Within r2SCAN+rVV10, the reaction [C2H5O]* + Hf(NMe2)4 → NMe2* + [C2H5O]Hf(NMe2)3 (Hf(NMe2)4 = tetrakis(dimethylamido)hafnium) at a full inhibitor layer of ethanol (bound by EtOH + OH* → C2H5O* + H2O; 4.7 per nm²), less one molecule per cell, on amorphous Ta2O5 with 4.7 OH per nm² (1.27 nm² cell) (remark: not checked against measurements; in the adsorbed product the ligand only bridges to the surface; one patch of a glass that a learned potential made; the slab has a lower form) is found to have an energy of the adsorbed products relative to the separated reactants of -1.86 eV.
Within r2SCAN-D4//ωB97X-D3(BJ), the reactant complex of the gas-phase reaction Al(CH3CH(CH3)O)(CH3)2 + Si(O)(OSiH3)2 → Al(OSi(OSiH3)2(OCH(CH3)2))(CH3)2 (singlet; second reactant: a molecular model of a silanone, which is an Si=O; surface modeled: silica) (remark: not checked against measurements) is found to have an enthalpy relative to the separated reactants at 298 K of -236.0 kJ/mol.
the dissociation of gaseous MnCl(CO)₃ into MnCl(CO)₂ and CO was studied in PBE0-D3(BJ)//ωB97X-D3(BJ) (remark: not checked against measurements), where its dissociation energy at 0 K equals 0.77 eV.
Within r2SCAN + Landauer transport, Ag at the Σ27 (115)[1-10] symmetric tilt grain boundary in fcc Cu (substitutional solute on the Cu site, 3.01 atoms nm⁻²) (remark: this method missed its lab check on pure metals' clean boundaries; may depend on the cell's size; may not be converged) is found to have an excess specific resistance relative to the clean boundary of 0.015 fΩ m², a RA product of 0.137 fΩ m², a mean probability of electron backscattering at the interface of 13.4 % and a specific Landauer conductance (per unit area) of 0.9784 ×10¹⁵ S/m².
A V_W-V_Se pair in 2H-WSe₂ (2H polytype, at the measured lattice, charge 0, atom: Se with 2 W at 2.49 to 2.50 Å and 1 Se at 3.14 Å, 2.6 Å from the defect) was studied in r2SCAN ΔSCF (remark: such values missed their lab check, which had only other elements), where its Se 3d core-level shift relative to the perfect crystal equals -0.96 eV, its Se 3d initial-state CLS vs. defect-free bulk equals -0.69 eV and its final-state contribution to the Se 3d core-level shift relative to the perfect crystal equals -0.27 eV.
wurtzite Al0.83Sc0.17N with compensating vacancies on 4.17% of the cation sites and compensating vacancies on 4.17% of the N sites (stress-free, one quasi-random Al38Sc8N46 cell) was studied in r2SCAN+rVV10, where its effective coordination number (ECN) of Al equals 3.9, its average bond length of Al equals 1.892 Å, its effective coordination number (ECN) of Sc equals 3.8, its average bond length of Sc equals 2.060 Å, its effective coordination number (ECN) of N equals 3.8 and its average bond length of N equals 1.909 Å.
Within HSE06 at r2SCAN's lattice, a C_Si-B_Si pair in alpha-quartz SiO₂ (C1 geometry, q = 0) is found to have a d_min(C–O) at the defect of 1.194 Å and an interatomic distance d_B–O from the defect B, averaged over 3 adjacent O atoms of 1.363 Å.
β-Ga2O3 (C2/m) with Tl on 4.17% of the Ga sites (1.6×10²¹ cm⁻³) (periodic array of neutral dopants, site beside 6 O, at the undoped r2SCAN lattice, site symmetry m, no spin-orbit coupling) was studied in r²SCAN (remark: not checked against measurements), where its number of free carriers per dopant atom in the host bands equals 0.00.
Within rev-vdW-DF2, H₂(ads) on Cl-precovered Rh(111) with an Cl areal density of 4.0 × 10^14 cm⁻² (periodic surface cell of 1.01 square nanometres) is found to have a nearest surface Rh distance from adsorbate H of 1.70 Å and an intramolecular H–H bond length of the adsorbed species of 0.91 Å.
Within HSE06-D3//r2SCAN+rVV10, trimethyl(pyrrolidino)silane adsorbed on Si(100)-(2×1), with one OH and one H on each dimer, and every OH on the same side of the row (non-dissociative adsorption, θ = 0.85 nm⁻²) (remark: not checked against measurements) is found to have an E_ads (negative for stable adsorption) of -0.93 eV.
Within r2SCAN+rVV10//PBE0-D3(BJ), the gas-phase reaction SiI3OC(CH3)(CHC(CH3)(O)) → SiI2OC(CH3)(CHC(CH3)(O)) + I is found to have a ΔH_rxn at 298 K of 129.8 kJ/mol.
Within rev-vdW-DF2//r2SCAN+rVV10, the reaction Hf(NO3)4 → Hf(NO3)3* + NO3* on amorphous Al2O3 with 7.2 OH per nm² (1.11 nm² cell) (remark: not checked against measurements; one patch of a glass that a learned potential made; other bonds change too; the slab has a lower form) is found to have a reaction energy from the separated reactants to the adsorbed products, with the surface annealed of -1.34 eV.
Within transition-state theory on r2SCAN+rVV10, tetrakis(dimethylamido)hafnium adsorbed on a full inhibitor layer of 2,2,6,6-tetramethyl-3,5-heptanedione (enol) (bound by Hthd → C11H19O2* + ½ H2; 1.9 per nm²) on bare Ru(0001) (1.57 nm² cell, gas at 10 Pa) (remark: not checked against measurements; with estimated vibrations) is found to have a log10 θeq of the intact molecule at 250 °C, neglecting reactions of -9.5.
An O atom (bonded to 1 H at 0.96 Å and 2 Hf at 2.12 to 2.18 Å; 1.2 Å into the amorphous HfO2 from the interface) in a stack of single-layer WS₂ with an amorphous HfO₂ overlayer was studied in HSE06 on HSE06+D3(BJ) geometries (remark: one small model of the interface), where its ground-state intrinsic atomic orbital charge q_IAO of O equals -0.78 e.
the gas-phase dissociation ZnH(OMe) → Zn(OMe) + H was studied in r2SCAN-D4//ωB97X-D3(BJ) (remark: not checked against measurements), where its dissociation energy at 0 K equals 3.36 eV.
an adlayer of CHC on Si-terminated HfSi(210) (axes b < c < a) (1.07 nm² cell) was studied in RPBE//rev-vdW-DF2 (remark: not checked against measurements), where its ΔEf per adsorbate at 0.9 nm^-2 vs. CH₄(g) and H₂(g), mean equals 3.58 eV, its ΔEf per adsorbate at 1.9 nm^-2 vs. CH₄(g) and H₂(g), mean equals 3.59 eV, its ΔEf per adsorbate at 2.8 nm^-2 vs. CH₄(g) and H₂(g), mean equals 3.58 eV, its ΔEf per adsorbate at 3.7 nm^-2 vs. CH₄(g) and H₂(g), mean equals 3.61 eV, its ΔEf per adsorbate at 4.7 nm^-2 vs. CH₄(g) and H₂(g), mean equals 3.79 eV and its ΔEf per adsorbate at 5.6 nm^-2 vs. CH₄(g) and H₂(g), mean equals 3.86 eV.
Within B2GP-PLYP-D3(BJ)//ωB97X-D3(BJ), the gas-phase dissociative ionization e⁻ + SbH2(OEt) → SbH(OEt) + H⁺ + 2 e⁻ (remark: not checked against measurements) is found to have a thermodynamic threshold (T = 0 K) of 16.24 eV.
B3 (zinc blende) AlN substitutionally doped with 8.33 cation% Be and 8.33 anion% O (stress-free, Al₄₄Be₄N₄₄O₄ SQS supercell, one configuration) was studied in r2SCAN+rVV10, where its effective coordination number (ECN) of Al equals 4.0, its average bond length of Al equals 1.881 Å, its effective coordination number (ECN) of Be equals 3.0, its average bond length of Be equals 1.715 Å, its effective coordination number (ECN) of N equals 3.9 and its average bond length of N equals 1.869 Å.
Within transition-state theory on rev-vdW-DF2//r2SCAN+rVV10, the reaction O-H* + SiH4 → O-SiH3* + H2 on a-Si₂N₂O surface with 1.7 NH₂ nm⁻², 3.4 OH nm⁻² and 3.4 NH nm⁻² (A = 1.18 nm², P = 10 Pa) (remark: this method missed its lab check on sticking probabilities; its edge-sharing tetrahedra may be unusually reactive; one patch of a glass that a learned potential made; the slab has a lower form) is found to have an Arrhenius activation energy of the reaction from the adsorbed state at 250 °C of 1.23 eV, a log10 of the first-order rate constant for reaction of the adsorbed species, in s⁻¹, at 250 °C of -0.3, a log10 of the rate constant of the reverse reaction in s⁻¹ at 250 °C of -6.8 and a log10 of the probability of reaction per gas-surface collision at 250 °C of -13.3.
Within HSE06 on r2SCAN+rVV10 geometries, Ge in place of Zr at the 180° domain wall on (010) in polar orthorhombic (Pca21) ZrO2 (with the tetragonal pattern kept and the polar layers in register, charge 0, defect at (0, 0, 0) of the non-polar parent's cell, one defect per 54 Å² of wall, wall moving with oxygen staying in its cation tetrahedron) (remark: not checked against measurements; the wall slides freely from some places; no true barrier, as the top lies below an end in this method) is found to have a domain-wall step barrier through the defect, easier direction of -0.006 eV and an Ea for the wall step through the defect, harder direction of 0.258 eV.
Within ωB97X-D3(BJ), gaseous SnF4(C2H4)⁻ (doublet, anion of: (ethylene)tetrafluorotin) is found to have a most positive spin population of an individual fluorine atom from Hirshfeld analysis of 0.02 and a Hirshfeld spin population on the ethylene ligand of 0.85.
Within HSE06-D3(BJ)//r2SCAN+rVV10, the reaction H* + H* → H2(g) (recombinative desorption) at two neighbouring top atoms (C-H and C-H) on 4H-SiC (0001̄) surface with all dangling bonds capped by H (0.98 nm² simulation cell) (remark: r2SCAN+rVV10 missed its lab check on barriers; a spin crossing wasn't calculated; its electronic state is in doubt) is found to have a reverse barrier from the adsorbed products of 0.42 eV.
Y on Al's site in wurtzite AlN (space group P63mc) (in its lowest form at each charge) was studied in HSE (remark: not checked against measurements), where its formation energy change ΔE_form at the VBM for defect charge +1 and a -1.5% hydrostatic change in cell volume equals 246 meV, its formation energy change ΔE_form at the VBM for defect charge +1 and a +1.5% hydrostatic change in cell volume equals -239 meV, its ΔE_form (-2% biaxial strain, (001) plane, q = +1, EF at VBM) equals 377 meV, its formation enthalpy change of the defect in charge state +1 with uniaxial loading along [100] to -1% strain, preferred orientation, Fermi energy at the valence-band edge equals 54 meV and its formation enthalpy change of the defect in charge state +1 with uniaxial loading along [100] to +1% strain, preferred orientation, Fermi energy at the valence-band edge equals -77 meV.
Within DD-RSH-CAM, the Mg_Al defect in zinc-blende AlSb (remark: this method missed its lab check) is found to have a most positive stable charge state of 0.00 e and a lowest stable charge state q of -1 e.
Within HISS, N on O's site in amorphous In-Ga oxide (In:Ga = 3:1) (at an O site originally bonded to Ga at 1.85 Å, In at 2.17 Å, In at 2.31 Å, In at 2.32 Å) (remark: a learned potential made the glass; not checked against measurements, and a related check on crystals missed; a single hole may be bound too weakly; one site in one model; includes a lasting rearrangement of the glass) is found to have a (+1/0) thermodynamic transition level below the conduction band edge of 1.02 eV, a (0/−1) thermodynamic transition level below the conduction band edge of 0.88 eV, a (+1/0) thermodynamic transition level above the valence band edge of 2.16 eV and a (0/−1) thermodynamic transition level above the valence band edge of 2.30 eV.
Interstitial As in tetragonal PbTiO3 (space group P4mm) was studied in r2SCAN with HSE06 band edges (remark: a lower state may be missing; such peaks were too low in GaN), where its Eem (radiative h⁺ capture, initial charge -1) equals 1.21 eV.
An O atom (bonded to 1 In, 1 Ga and 2 Zn; 2.92 Å from the defect) at an O vacancy holding one H (charge -1; as H on metal; the missing O was bonded to 1 In, 1 Ga and 2 Zn; nearest metals Ga at 1.9 Å, Zn at 2.0 Å, Zn at 2.3 Å, In at 2.9 Å and Zn at 3.5 Å) in amorphous In-Ga-Zn oxide (In:Ga:Zn = 1:3:6) was studied in LAK on r2SCAN geometries (remark: such values missed their lab check; a learned potential made the glass; it may ionize in a larger cell; metals trap two of the electrons, and in HSE06 such forms are almost never as stable as charge +1), where its ¹⁷O quadrupolar coupling constant C_Q equals -1.91 MHz.
Within ωB97M-V//ωB97X-D3(BJ), the gas-phase dissociative electron attachment e⁻ + CuHCl → CuCl + H⁻ (remark: not checked against measurements) is found to have a thermodynamic threshold (T = 0 K) of 0.71 eV.
Within r2SCAN molecular dynamics, the magnesium recoil atom in cubic MgO (space group Fm3̄m, #225) (single 35.7 eV recoil event in a 184-atom cell at 0 K, 6-fold O coordination, launched ~3° from [110] and 43° from the vector to a bonded neighbour, initial line of flight passing 0.1 Å from the Mg atom 3.0 Å ahead) is found to have a recoil atom kinetic energy after 3.34 fs of 33.50 eV, a recoil atom kinetic energy after 4.69 fs of 31.21 eV, a recoil atom kinetic energy after 6.76 fs of 26.52 eV, a recoil atom kinetic energy after 10.54 fs of 17.00 eV, a recoil atom kinetic energy after 15.17 fs of 3.56 eV and a recoil atom kinetic energy after 23.27 fs of 0.22 eV.
NHN(a) → N₂(a) + H(a) on the Ir(111) facet was studied in rev-vdW-DF2 (remark: the saddle is mainly another motion than the bond's breaking), where its N–H distance in the transition state, breaking bond equals 1.07 Å, its modulus of the imaginary harmonic frequency of the transition structure on a rigid slab equals 130 cm⁻¹, its net adsorbate charge at the transition state from Bader analysis equals -0.14 e and its zero-point energy contribution to the forward activation barrier equals -0.08 eV.
the O–O-preserving pathway for Nb–N cleavage by H₂O₂(aq) in a NbO(OH)₂-NHNbO(OH)₂ cluster representing the oxidized surface of niobium nitride (pathway with the entering group first bound to the metal, at 1 M etchant with 3 more explicit waters) was studied in ωB97M-V/C-PCM//B3LYP-D4 (remark: this method missed its lab check; in ωB97M-V/SMD it lies below a neighboring minimum, so is no barrier from that side; includes the metal's uptake of water; the metal may hold too few waters; forms with a further bridge, which can be much lower, were left out), where its G_rel of the 2nd TS (H transfer, 25 °C, reference: reactants at infinite separation) equals -58.0 kJ/mol.
tetragonal Ti₂Cd (space group I4/mmm, #139) was studied in RPBE + Boltzmann transport with electron-phonon scattering (remark: the same calculation in r2SCAN missed its lab check), where its electrical resistivity due to phonon scattering at 295 K, current along a equals 39.9 uOhm cm, its phonon-limited electrical resistivity along c at 295 K equals 45.1 uOhm cm, its phonon-limited resistivity 3/Tr(σ) at 295 K equals 41.5 uOhm cm and its phonon-limited electron mean free path at 295 K, calculated as ρλ divided by the phonon-limited resistivity equals 5.35 nm.